Simulation summary

Formula & Symmetry & System & Functional & Remark & Result \\
\hline
α-MoO$_3$ & - & potassium interstitial (K$_{i}$) & DD-RSH-CAM & a lower state may be missing; the carriers may be the host's own; this method missed its lab check on levels & zero-phonon transition energy for hole capture by the q = 0 defect 3.80 eV; Franck–Condon relaxation energy on hole trapping by the 0 charge state 1.08 eV; mean phonon energy of the q → q + 1 hole-capture transition with q = 0 84 meV; classical barrier ΔE$_b$ for non-radiative hole capture in the 0 charge state 1.72 eV; emission peak energy for radiative hole capture in charge state 0 2.73 eV; emission bandwidth at 300 K for hole capture by a center of charge 0 0.74 eV \\
diamond cubic Si & - & substitutional palladium (Pd$_{Si}$) & DD-RSH-CAM & - & zero-phonon transition energy for hole capture by the q = -1 defect 0.89 eV \\
cubic Y$_2$O$_3$ & - & silver substituting for yttrium (Ag$_{Y}$), 8a site, CN = 6 (O), d$_{avg}$ = 2.28 Å & r²SCAN with HSE06 band edges & - & ZPL (e⁻ capture at q = -1) 3.00 eV; structural relaxation energy after a defect of charge -1 captures an electron 1.14 eV; average phonon energy for electron capture in charge state -1 52 meV; lower bound on the Huang–Rhys factor S for electron capture in charge state -1 21.8; classical barrier for electron capture by multiphonon emission at a center of charge -1 0.76 eV; emission linewidth at 300 K for electron capture by the -1 charge state 0.66 eV \\
4H-SiC & - & zirconium substituting for carbon (Zr$_{C}$), 2a site, CN = 4 (Si), d$_{avg}$ = 1.89 Å & r²SCAN with HSE06 band edges & - & zero-phonon transition energy for hole capture by the q = +1 defect 1.72 eV; Franck–Condon relaxation energy on hole trapping by the +1 charge state 0.39 eV; mean phonon energy of the q → q + 1 hole-capture transition with q = +1 61 meV; classical barrier ΔE$_b$ for non-radiative hole capture in the +1 charge state 1.13 eV; emission bandwidth at 300 K for hole capture by a center of charge +1 0.40 eV \\
HfZrO4 & P-1 & Ta on Zr's site, an ordered alloy & DD-RSH-CAM & this method missed its lab check on levels & zero-phonon transition energy for hole capture by the q = 0 defect 5.24 eV; Franck–Condon relaxation energy on hole trapping by the 0 charge state 0.98 eV; mean phonon energy of the q → q + 1 hole-capture transition with q = 0 82 meV; Huang–Rhys factor S (lower bound, hole capture, q = 0) 11.9; classical barrier ΔE$_b$ for non-radiative hole capture in the 0 charge state 4.65 eV; emission peak energy for radiative hole capture in charge state 0 4.26 eV \\
BN & F-43m & interstitial As & r²SCAN with HSE06 band edges & a lower state may be missing; not converged with the cell's size; the guest may have taken a host atom's site & zero-phonon transition energy for hole capture by the q = 0 defect 3.00 eV; Franck–Condon relaxation energy on hole trapping by the 0 charge state 1.85 eV; emission bandwidth at 300 K for hole capture by a center of charge 0 0.82 eV \\
β-Si3N4 & P63/m & Al on Si's site & DFT-HSE06 & not checked against measurements & ZPL (e⁻ capture at q = 0) 5.16 eV; structural relaxation energy after a defect of charge 0 captures an electron 0.87 eV; average phonon energy for electron capture in charge state 0 90 meV; lower bound on the Huang–Rhys factor S for electron capture in charge state 0 9.7; classical barrier for electron capture by multiphonon emission at a center of charge 0 5.25 eV; peak photon energy emitted if electron capture by the 0 charge state is radiative 4.28 eV \\
tetragonal BaTiO$_3$ & #99 & indium substituting for barium (In$_{Ba}$) & DFT-HSE06 & the perfect host is probably unstable at 0 K; this method missed its lab check on levels & zero-phonon transition energy for hole capture by the q = 0 defect 2.48 eV; Franck–Condon relaxation energy on hole trapping by the 0 charge state 0.98 eV; mean phonon energy of the q → q + 1 hole-capture transition with q = 0 54 meV; Huang–Rhys factor S (lower bound, hole capture, q = 0) 18.1; classical barrier ΔE$_b$ for non-radiative hole capture in the 0 charge state 0.57 eV; emission peak energy for radiative hole capture in charge state 0 1.50 eV \\
monoclinic HfO$_2$ & #14 & iron interstitial (Fe$_{i}$) & DFT-HSE06 & a lower state may be missing; this method missed its lab check on levels & zero-phonon transition energy for hole capture by the q = +1 defect 3.45 eV; Franck–Condon relaxation energy on hole trapping by the +1 charge state 0.97 eV; mean phonon energy of the q → q + 1 hole-capture transition with q = +1 61 meV; Huang–Rhys factor S (lower bound, hole capture, q = +1) 16.0; classical barrier ΔE$_b$ for non-radiative hole capture in the +1 charge state 1.59 eV; emission peak energy for radiative hole capture in charge state +1 2.48 eV \\
B-Nb$_2$O$_5$ & #15 & fluorine substituting for oxygen (F$_{O}$), 8f Wyckoff site, 2 Nb neighbours, mean distance 1.94 Å & DD-RSH-CAM & this method missed its lab check on levels & zero-phonon transition energy for hole capture by the q = 0 defect 4.27 eV; Franck–Condon relaxation energy on hole trapping by the 0 charge state 1.01 eV; mean phonon energy of the q → q + 1 hole-capture transition with q = 0 91 meV; Huang–Rhys factor S (lower bound, hole capture, q = 0) 11.1; classical barrier ΔE$_b$ for non-radiative hole capture in the 0 charge state 2.64 eV; emission peak energy for radiative hole capture in charge state 0 3.26 eV \\
rock-salt MgO & - & cobalt substituting for magnesium (Co$_{Mg}$) & DD-RSH-CAM & this method missed its lab check on levels & ZPL (e⁻ capture at q = +1) 5.57 eV; structural relaxation energy after a defect of charge +1 captures an electron 1.53 eV; average phonon energy for electron capture in charge state +1 78 meV; lower bound on the Huang–Rhys factor S for electron capture in charge state +1 19.6; classical barrier for electron capture by multiphonon emission at a center of charge +1 2.66 eV; peak photon energy emitted if electron capture by the +1 charge state is radiative 4.04 eV \\
zinc-blende GaAs & - & iridium substituting for gallium (Ir$_{Ga}$) & r²SCAN with HSE06 band edges & - & ZPL (e⁻ capture at q = +1) 0.81 eV \\
ordered In$_{0.125}$Al$_{0.875}$N & #8 & phosphorus substituting for nitrogen (P$_{N}$), alloy with ordered site occupancy, 2a crystallographic site with 4 adjacent aluminum atoms, 1.94 Å away on average & DFT-HSE06 & - & ZPL (e⁻ capture at q = +1) 3.75 eV; structural relaxation energy after a defect of charge +1 captures an electron 0.85 eV; average phonon energy for electron capture in charge state +1 61 meV; lower bound on the Huang–Rhys factor S for electron capture in charge state +1 13.9; classical barrier for electron capture by multiphonon emission at a center of charge +1 2.45 eV; peak photon energy emitted if electron capture by the +1 charge state is radiative 2.89 eV \\
rutile GeO$_2$ & - & nitrogen substituting for oxygen (N$_{O}$) & r²SCAN with HSE06 band edges & this method missed its lab check on levels & zero-phonon transition energy for hole capture by the q = -1 defect 2.39 eV; Franck–Condon relaxation energy on hole trapping by the -1 charge state 1.06 eV; mean phonon energy of the q → q + 1 hole-capture transition with q = -1 65 meV; Huang–Rhys factor S (lower bound, hole capture, q = -1) 16.3; classical barrier ΔE$_b$ for non-radiative hole capture in the -1 charge state 0.41 eV; emission bandwidth at 300 K for hole capture by a center of charge -1 0.67 eV \\
ordered GeSe$_{0.75}$S$_{0.25}$ & #2 & boron substituting for sulfur (B$_{S}$), ordered phase of the alloy & DFT-HSE06 & - & ZPL (e⁻ capture at q = -1) 0.76 eV; structural relaxation energy after a defect of charge -1 captures an electron 0.21 eV; average phonon energy for electron capture in charge state -1 30 meV; lower bound on the Huang–Rhys factor S for electron capture in charge state -1 7.2; classical barrier for electron capture by multiphonon emission at a center of charge -1 0.35 eV; peak photon energy emitted if electron capture by the -1 charge state is radiative 0.55 eV \\
c-BAs & - & fluorine substituting for arsenic (F$_{As}$) & DD-RSH-CAM & - & ZPL (e⁻ capture at q = +1) 1.25 eV; structural relaxation energy after a defect of charge +1 captures an electron 0.14 eV; average phonon energy for electron capture in charge state +1 73 meV; lower bound on the Huang–Rhys factor S for electron capture in charge state +1 1.9; classical barrier for electron capture by multiphonon emission at a center of charge +1 2.25 eV; peak photon energy emitted if electron capture by the +1 charge state is radiative 1.11 eV \\
zinc-blende InP & - & zinc interstitial (Zn$_{i}$) & DFT-HSE06 & a lower state may be missing; this method missed its lab check on levels & zero-phonon transition energy for hole capture by the q = +1 defect 1.26 eV; Franck–Condon relaxation energy on hole trapping by the +1 charge state 0.13 eV; emission peak energy for radiative hole capture in charge state +1 1.13 eV; emission bandwidth at 300 K for hole capture by a center of charge +1 0.19 eV \\
ferroelectric LiTaO$_3$ & - & ruthenium substituting for tantalum (Ru$_{Ta}$) & DFT-HSE06 & - & zero-phonon transition energy for hole capture by the q = -1 defect 2.80 eV; Franck–Condon relaxation energy on hole trapping by the -1 charge state 0.85 eV; mean phonon energy of the q → q + 1 hole-capture transition with q = -1 87 meV; Huang–Rhys factor S (lower bound, hole capture, q = -1) 9.8; classical barrier ΔE$_b$ for non-radiative hole capture in the -1 charge state 1.12 eV; emission peak energy for radiative hole capture in charge state -1 1.95 eV \\
2H-MoS$_2$ & - & hafnium substituting for molybdenum (Hf$_{Mo}$) & r²SCAN+rVV10 with HSE06 band edges & - & zero-phonon transition energy for hole capture by the q = -2 defect 0.79 eV; Franck–Condon relaxation energy on hole trapping by the -2 charge state 0.01 eV; emission bandwidth at 300 K for hole capture by a center of charge -2 0.06 eV \\
zinc-blende InAs & #216 & rhodium substituting for indium (Rh$_{In}$) & DD-RSH-CAM & a lower state may be missing; this method missed its lab check on levels & zero-phonon transition energy for hole capture by the q = 0 defect 0.33 eV \\
AlSb & #216 & sulfur substituting for antimony (S$_{Sb}$) & DD-RSH-CAM & this method missed its lab check on levels & zero-phonon transition energy for hole capture by the q = 0 defect 1.47 eV; Franck–Condon relaxation energy on hole trapping by the 0 charge state 0.10 eV; emission peak energy for radiative hole capture in charge state 0 1.37 eV; emission bandwidth at 300 K for hole capture by a center of charge 0 0.17 eV \\
ZnInGaO$_4$ & #160 & iridium substituting for gallium (Ir$_{Ga}$) & DFT-HSE06 & - & zero-phonon transition energy for hole capture by the q = 0 defect 1.80 eV; Franck–Condon relaxation energy on hole trapping by the 0 charge state 0.77 eV; mean phonon energy of the q → q + 1 hole-capture transition with q = 0 71 meV; Huang–Rhys factor S (lower bound, hole capture, q = 0) 10.8; classical barrier ΔE$_b$ for non-radiative hole capture in the 0 charge state 0.35 eV; emission peak energy for radiative hole capture in charge state 0 1.04 eV \\
cubic Dy$_2$O$_3$ & - & silicon substituting for oxygen (Si$_{O}$) & DFT-HSE06 & - & zero-phonon transition energy for hole capture by the q = +3 defect 3.19 eV; Franck–Condon relaxation energy on hole trapping by the +3 charge state 0.90 eV; mean phonon energy of the q → q + 1 hole-capture transition with q = +3 50 meV; Huang–Rhys factor S (lower bound, hole capture, q = +3) 17.9; classical barrier ΔE$_b$ for non-radiative hole capture in the +3 charge state 1.46 eV; emission peak energy for radiative hole capture in charge state +3 2.29 eV \\
ZrO$_2$ & #29 & ruthenium substituting for zirconium (Ru$_{Zr}$) & DFT-HSE06 & - & ZPL (e⁻ capture at q = 0) 2.80 eV; structural relaxation energy after a defect of charge 0 captures an electron 0.97 eV; average phonon energy for electron capture in charge state 0 71 meV; lower bound on the Huang–Rhys factor S for electron capture in charge state 0 13.6; classical barrier for electron capture by multiphonon emission at a center of charge 0 0.87 eV; peak photon energy emitted if electron capture by the 0 charge state is radiative 1.84 eV \\
rutile TiO$_2$ & - & cobalt interstitial (Co$_{i}$) & r²SCAN with HSE06 band edges & a lower state may be missing & zero-phonon transition energy for hole capture by the q = +2 defect 2.22 eV; Franck–Condon relaxation energy on hole trapping by the +2 charge state 0.93 eV; mean phonon energy of the q → q + 1 hole-capture transition with q = +2 66 meV; Huang–Rhys factor S (lower bound, hole capture, q = +2) 14.1; classical barrier ΔE$_b$ for non-radiative hole capture in the +2 charge state 0.44 eV; emission bandwidth at 300 K for hole capture by a center of charge +2 0.63 eV \\
wurtzite AlN & #186 & barium substituting for aluminum (Ba$_{Al}$) & DD-RSH-CAM & this method missed its lab check on levels & ZPL (e⁻ capture at q = 0) 4.17 eV; structural relaxation energy after a defect of charge 0 captures an electron 0.86 eV; average phonon energy for electron capture in charge state 0 72 meV; lower bound on the Huang–Rhys factor S for electron capture in charge state 0 11.9; classical barrier for electron capture by multiphonon emission at a center of charge 0 3.20 eV; peak photon energy emitted if electron capture by the 0 charge state is radiative 3.32 eV \\
2H-WS$_2$ & #194 & iron interstitial (Fe$_{i}$) & r²SCAN+rVV10 with HSE06 band edges & a lower state may be missing & zero-phonon transition energy for hole capture by the q = 0 defect 0.89 eV; Franck–Condon relaxation energy on hole trapping by the 0 charge state 0.17 eV; mean phonon energy of the q → q + 1 hole-capture transition with q = 0 41 meV; Huang–Rhys factor S (lower bound, hole capture, q = 0) 4.3; classical barrier ΔE$_b$ for non-radiative hole capture in the 0 charge state 0.73 eV; emission bandwidth at 300 K for hole capture by a center of charge 0 0.24 eV \\
wurtzite GaN & P63mc & interstitial Ti & DFT-HSE06 & a lower state may be missing; this method missed its lab check on levels & zero-phonon transition energy for hole capture by the q = +2 defect 1.89 eV; Franck–Condon relaxation energy on hole trapping by the +2 charge state 0.83 eV; mean phonon energy of the q → q + 1 hole-capture transition with q = +2 61 meV; classical barrier ΔE$_b$ for non-radiative hole capture in the +2 charge state 0.34 eV; emission peak energy for radiative hole capture in charge state +2 1.06 eV; emission bandwidth at 300 K for hole capture by a center of charge +2 0.58 eV \\
zinc-blende Ge$_{0.5}$Si$_{0.5}$ & #216 & magnesium substituting for germanium (Mg$_{Ge}$) & DFT-HSE06 & a charge may not be stable & ZPL (e⁻ capture at q = 0) 0.64 eV; structural relaxation energy after a defect of charge 0 captures an electron 0.12 eV; average phonon energy for electron capture in charge state 0 40 meV; lower bound on the Huang–Rhys factor S for electron capture in charge state 0 3.0; classical barrier for electron capture by multiphonon emission at a center of charge 0 0.59 eV; peak photon energy emitted if electron capture by the 0 charge state is radiative 0.52 eV \\
cubic SrTiO$_3$ & - & ruthenium substituting for titanium (Ru$_{Ti}$) & DFT-HSE06 & - & zero-phonon transition energy for hole capture by the q = 0 defect 1.95 eV; Franck–Condon relaxation energy on hole trapping by the 0 charge state 0.85 eV; mean phonon energy of the q → q + 1 hole-capture transition with q = 0 85 meV; Huang–Rhys factor S (lower bound, hole capture, q = 0) 10.0; classical barrier ΔE$_b$ for non-radiative hole capture in the 0 charge state 0.36 eV; emission peak energy for radiative hole capture in charge state 0 1.10 eV \\
2H-WSe$_2$ & - & ruthenium interstitial (Ru$_{i}$) & r²SCAN+rVV10 with HSE06 band edges & a lower state may be missing & zero-phonon transition energy for hole capture by the q = -1 defect 0.92 eV; Franck–Condon relaxation energy on hole trapping by the -1 charge state 0.10 eV; mean phonon energy of the q → q + 1 hole-capture transition with q = -1 27 meV; Huang–Rhys factor S (lower bound, hole capture, q = -1) 3.6; classical barrier ΔE$_b$ for non-radiative hole capture in the -1 charge state 1.77 eV; emission bandwidth at 300 K for hole capture by a center of charge -1 0.17 eV \\
rutile SnO$_2$ & #136 & magnesium substituting for tin (Mg$_{Sn}$) & DFT-HSE06 & - & ZPL (e⁻ capture at q = -1) 1.61 eV; structural relaxation energy after a defect of charge -1 captures an electron 1.29 eV; average phonon energy for electron capture in charge state -1 50 meV; lower bound on the Huang–Rhys factor S for electron capture in charge state -1 25.9; classical barrier for electron capture by multiphonon emission at a center of charge -1 0.02 eV \\